ScC₃O₆H₃ in R3m, No. 160 | DFT-PBEsol | formation energy per atom -1.40 eV/atom